{"formula": "a free-standing (100) film of 6 cation layers cut from cubic (Fm-3m) HfO2", "case": "bare, held to its symmetry", "xc": "PBEsol on r²SCAN+rVV10 geometries", "remark": "not checked against measurements", "energy of the parent bulk crystal relative to the bulk monoclinic (P21/c) phase [meV per cation]": 203.4}
{"formula": "free-standing cubic (P-43m) ZrO₂(111) slab with 5 cation layers", "case": "NH substituted for O on both faces, 2 per face per 45 Å² cell", "xc": "PBEsol on r²SCAN+rVV10 geometries", "remark": "not checked against measurements", "energy of the parent bulk crystal relative to the bulk monoclinic (P21/c) phase [meV per cation]": 100.1}
{"formula": "polar o-phase (Pca21) Hf₀.₅Zr₀.₅O₂ (011) film with 8 layers of metal ions and vacuum on both sides", "case": "polar axis: c, cation order: alternating Hf/Zr planes, in-plane lattice: relaxed, areas: as cut, adsorbates: none, face labels: by as-cut polarization", "xc": "r²SCAN on r²SCAN+rVV10 geometries", "remark": "not checked against measurements", "energy of the parent bulk crystal relative to the bulk monoclinic (P21/c) phase [meV per cation]": 54.6}